Sr2LaTa3O11 (Immm, #71); r²SCAN; CBM effective mass 1.60 mₑ
Li4TlBiO6 (C2); r²SCAN; CBM effective mass 0.43 mₑ
MnAs2O4 (P42/mbc); r2SCAN+U; CBM effective mass 1.10 mₑ
C20H16Cd2N10O16 (P-1); r2SCAN+rVV10; CBM effective mass 26.00 mₑ
C13H19N3S2 (P-1, #2); r2SCAN+rVV10; CBM effective mass 5.90 mₑ
BaZnH4 (I41/amd); r²SCAN; CBM effective mass 0.45 mₑ
PtAsP (P2_13, #198); r²SCAN; CBM effective mass 0.20 mₑ
Ba2ScWO6 (C2/m, #12); r2SCAN+U; CBM effective mass 2.10 mₑ
Pr4O4(PO4)Cl (Pmn2_1, #31); r²SCAN; CBM effective mass 1.90 mₑ
C10H8N2O2S2Sn (P-1, #2); r2SCAN+rVV10; CBM effective mass 3.20 mₑ
Na3Ce2NpS6 (C2/m, #12); r²SCAN; CBM effective mass 1.00 mₑ
AlP3O9 (aluminium metaphosphate) (P-3c1, #165); r²SCAN; CBM effective mass 0.54 mₑ
CsKCaI4 (I4mm, #107); r2SCAN+rVV10; CBM effective mass 0.62 mₑ
Pt(SO4)2 (platinic sulfate) (P2_1/c, #14); r2SCAN+rVV10; CBM effective mass 14.00 mₑ
NbOF3 (niobium oxide trifluoride) (P2_12_12_1, #19); r²SCAN; CBM effective mass 1.70 mₑ
CsAc(CO3)2 (C2/c, #15); r²SCAN; CBM effective mass 1.40 mₑ
Ba3Sc2MoO9 (P-3m1); r²SCAN; CBM effective mass 1.30 mₑ
C18H14MnN8O4 (P-1); r2SCAN+rVV10; CBM effective mass 4.10 mₑ
AlAmTaO5 (C2/c, #15); r²SCAN; CBM effective mass 1.20 mₑ
CuInZrS3 (P2_1/m, #11); r²SCAN; CBM effective mass 0.98 mₑ
Ba2PbB6O12 (R-3c, #167); r²SCAN; CBM effective mass 1.50 mₑ
TcP3 (Pnma, #62); r²SCAN; CBM effective mass 1.00 mₑ
C16H20N10O8Zn (P-1, #2); r2SCAN+rVV10; CBM effective mass 40.00 mₑ
C9H11Br2NO5 (P-1, #2); r2SCAN+rVV10; CBM effective mass 12.00 mₑ
K2Cu2HgBr6 (C2/m, #12); r2SCAN+rVV10; CBM effective mass 0.42 mₑ
Li2PtCl4 (P4/mmm, #123); r²SCAN; CBM effective mass 0.74 mₑ
Na3SmTb2S6 (C2/m, #12); r²SCAN; CBM effective mass 0.55 mₑ
Rb2K2HgAs2 (R-3m, #166); r2SCAN+rVV10; CBM effective mass 0.29 mₑ
KVCl2F2 (Cmmm, #65); r2SCAN+U; CBM effective mass 12.00 mₑ
RbAgTe (Pmma); r2SCAN+rVV10; CBM effective mass 0.43 mₑ
fergusonite yttrium orthoniobate; r²SCAN; CBM effective mass 1.90 mₑ
PdO2 (palladium(IV) oxide) (P6_3mc, #186); r2SCAN+rVV10; CBM effective mass 0.84 mₑ